First-principles data

gaseous Cu(thd)2⁻ (singlet, anion of: bis(2,2,6,6-tetramethyl-3,5-heptanedionato)copper) was studied in ωB97X-D3(BJ), where its Hirshfeld charge on Cu equals 0.34 e and its Hirshfeld charge on each 2,2,6,6-tetramethyl-3,5-heptanedionato ligand equals -0.67 e.